Crystal  Symmetry  Functional  ε_1 at 633 nm  Imaginary permittivity ε″ at 633 nm
hexagonal Sc3Mg2Ni3  P63/mcm  r2SCAN  -6.9  17
hexagonal Y5Sc4  P63/mcm  r2SCAN  0.50  21
monoclinic Y2Sc3Se6  C2/m  r2SCAN  1.2  1.7
rhombohedral CaAu2Al  R-3m  r2SCAN  -9.4  6.9
trigonal BaYPd2Ga2  P-3m1  r2SCAN  -4.7  9.2
tetragonal LaRhAg2  I4/mmm  r2SCAN  14  17
monoclinic Tl2SnTeSe  P21/m  r2SCAN+rVV10  22  11
Y6ZnGa2  Immm  r2SCAN  -0.45  16
tetragonal Mg3ZrZn4  P4/mmm  r2SCAN  -4.9  23
tetragonal BaRhBN  P4/nmm  r2SCAN  4.0  7.5
orthorhombic Sr3Ca2Mg  Cmmm  r2SCAN  -6.7  4.5
tetragonal MgIr2Al2  P4/mbm  r2SCAN  -3.3  16
monoclinic InGa6Sn2  C2/m  r2SCAN  -30  36
Fe2CoGe  P4/mmm  r2SCAN  -6.1  16
tetragonal CuGa3  P4/mmm  r2SCAN  -47  28
monoclinic Ca2Ni2Ga  C2/c  r2SCAN  -6.2  17
rhombohedral BaMg2Ag4Al  R-3m  r2SCAN  -6.2  12
cubic Ca12Au6Al  Im-3  r2SCAN  -6.9  10
orthorhombic YbPdZn  Pnma  r2SCAN  -7.0  17
tetragonal CrFe2PtN  P4/mmm  r2SCAN  -5.0  21
tetragonal Ta4Mo3  I4/mmm  r2SCAN  1.8  23
tetragonal V2CrNiIr2Al2  P-4m2  r2SCAN  13  22
cubic Sc2RuPt  Fm-3m  r2SCAN  -5.7  10
orthorhombic MnAg2Zn4  Cmmm  r2SCAN  -10  22
orthorhombic CaRhPtAl5  Imm2  r2SCAN  -5.8  16
tetragonal Ag2AuF  P4/mmm  r2SCAN  0.96  1.9
tetragonal Mn6GeSi  P4/mmm  r2SCAN  3.2  25
tetragonal ZrNb2Al  P4/mmm  r2SCAN  -0.02  29
orthorhombic La2Ga3  Cmcm  r2SCAN  5.3  19
pyrite-type PtBi2  Pa-3  r2SCAN+rVV10  -1.3  36
tetragonal Y2Pd3AuGa4  P-4m2  r2SCAN  -11  10
orthorhombic NbZnAl  Amm2  r2SCAN  4.8  25